Computed values

[PBE0@PBE] cubic barium chloride: theoretical Eg^dir = 7.636 eV
[PBE] Sr4As2O, (100) film, about 7 Å thick (on the ordered crystal's own axes): electron work function = 2.93 eV
[BLYP] MgCd4ZnSe5S in Pm, monoclinic: conduction-band effective mass = 0.11 m_e
[PBE0] GeSe2 in Fdd2, Sb substituting for Ge (site 1 of 2), 8.33% Sb (remark: doubtful): theoretical width of the largest electronic gap close to EF = 1.710 eV [expt.: undoped GeSe2 (amorphous): optical gap 2.24 eV (298 K, approximate)]
[rev-vdW-DF2] GaTaC2 in R3m, rhombohedral: theoretical band gap = 0.59 eV
[HSE06@PBE] α-zinc diphosphide (001), film 18.4 angstroms in thickness: CBM depth below vacuum = 3.34 eV
[HSE06] WTeS in C2/m, monoclinic, isolated sheet, 2L: ionization potential (IP) = 5.03 eV
[PET-OMat-S (machine-learned potential)] Co3Ni2 (001) in C2/m, monoclinic, film 3.9 angstroms in thickness: specific surface energy = 2.61 J/m^2